DFT results

Compound, Space group, Functional, Formation energy from the elements [eV/atom]
Ni2S3, Pmn21, r2SCAN+rVV10, -0.4
In2Ge2S3, "P3m1, trigonal", r2SCAN+rVV10, -0.5